First-principles data

[PBE] wurtzite ZnTe [P63mc], (10-10) surface, 14.8 Å film: CBM depth below vacuum = 3.2 eV; vs measured: ZnTe (F-43m): electron affinity 3.5 eV (300 K)
[LDA] Al4SiO8 [C2/m], (001) surface, 14.8 Å film: CBM depth below vacuum = 4.4 eV
[PBE+D4] monoclinic Al4P2AsSb [Cm, No. 8], (010) surface plane, 10.1 Å film: CBM depth below vacuum = 4.6 eV
[HSE06@PBE] rhombohedral GaBN2 [R3m, No. 160], (11-20) surface plane, 5.8 Å film: CBM depth below vacuum = 2.9 eV
[PBEsol] SiGe [Ama2], (100) surface, 3.9 Å film, hydrogen-capped: CBM depth below vacuum = 3.0 eV
[r²SCAN+D3(BJ)] rhombohedral LuGaO3 [R3c, No. 161], (11-20) surface plane, 10.8 Å film: CBM depth below vacuum = 3.5 eV
[HSE06] monoclinic Mg2CaCl6 [C2/m, No. 12], 2D sheet, 2 layers: CBM depth below vacuum = 2.2 eV
[PBEsol] HfSSe, 2D sheet (remark: doubtful): CBM depth below vacuum = 5.7 eV
[PBE] orthorhombic NaLiH4N2 [Fdd2, No. 43], (010) surface plane, 6.3 Å film: CBM depth below vacuum = 1.5 eV
[PBE] tetragonal Mg2SnZnO4 [I4mm, No. 107], (110) surface plane, 4.3 Å film: CBM depth below vacuum = 2.4 eV
[HSE06@PBE] rhombohedral ordered Ge0.25Si0.75 [R3m, No. 160], (11-20) surface plane, 7.8 Å film, hydrogen-capped: CBM depth below vacuum = 3.2 eV
[LDA] hexagonal MoSSe [P6_3mc, No. 186], 2D sheet, 2 layers (remark: doubtful): CBM depth below vacuum = 3.9 eV
[PBE] rock-salt TlBr [Fm-3m, No. 225], (001) surface plane, 10.2 Å film: CBM depth below vacuum = 2.9 eV
[rev-vdW-DF2] InTaS2Se2 [P21/c], (001) surface, 9.5 Å film: CBM depth below vacuum = 4.8 eV
[PBE+D3(BJ)] rhombohedral Bi2Te2Se [R3m, No. 160], 2D sheet, 2 layers (remark: doubtful): CBM depth below vacuum = 5.1 eV
[PBE] PbSnSSe [R3m], (11-20) surface, 8.5 Å film: CBM depth below vacuum = 3.5 eV
[HSEsol] monoclinic ordered Sn0.5Ge0.5Se2 [C2/m, No. 12], 2D sheet, 2 layers: CBM depth below vacuum = 5.6 eV
[HSE06@PBE] trigonal LaLuO3 [P3m1, No. 156], (11-20) surface plane, 7.5 Å film: CBM depth below vacuum = 1.1 eV
[WC] CuPt-ordered Ga2PAs [R3m], (11-20) surface, 7.8 Å film: CBM depth below vacuum = 4.1 eV
[r²SCAN] 2H-ZnSe, (11-20) surface plane, 6.0 Å film: CBM depth below vacuum = 3.4 eV; vs measured: ZnSe (cubic, F-43m): electron affinity 4.09 eV
[r²SCAN+rVV10] Janus SnSSe [P3m1], sheet, 1 layer (remark: doubtful): CBM depth below vacuum = 5.4 eV
[LDA] PbSe, (110) surface slab, about 13 Å thick, with Ge for the outermost Pb: CBM depth below vacuum = 5.0 eV
[LDA] orthorhombic SnGeSi4 [Imm2, No. 44], (010) surface plane, 12.0 Å film, hydrogen-capped: CBM depth below vacuum = 3.6 eV
[LDA] trigonal LaYO3 [P3m1, No. 156], (11-20) surface plane, 3.8 Å film: CBM depth below vacuum = 1.8 eV
[r²SCAN] orthorhombic In2AlSb2As [Imm2, No. 44], (010) surface plane, 6.6 Å film: CBM depth below vacuum = 4.5 eV
[r²SCAN+SOC] ScIn2AlN4, (010) surface slab, about 8 Å thick (on the ordered crystal's own axes): CBM depth below vacuum = 3.5 eV
[PBE] monoclinic TlAlPAs [Pm, No. 6], (010) surface plane, 18.7 Å film: CBM depth below vacuum = 4.4 eV
[RPBE] SnSi3 [R3m], (11-20) surface, 4.0 Å film, hydrogen-capped: CBM depth below vacuum = 2.8 eV
[LDA] rhombohedral PbSnS2 [R-3m, No. 166], (10-10) surface plane, 7.1 Å film: CBM depth below vacuum = 4.5 eV
[HSE06@PBE] beta-TaNO [P2_1/c, No. 14], (001) surface plane, 7.7 Å film: CBM depth below vacuum = 4.4 eV
[HSE06@PBE] zinc-blende CdSe [F-43m, No. 216], (110) surface plane, 4.3 Å film: CBM depth below vacuum = 3.6 eV; vs measured: CdSe (P63mc): electron affinity 4.95 eV (approximate value)
[r²SCAN] zinc-blende SnC [F-43m, No. 216], (110) surface plane, 7.1 Å film, hydrogen-capped: CBM depth below vacuum = 2.3 eV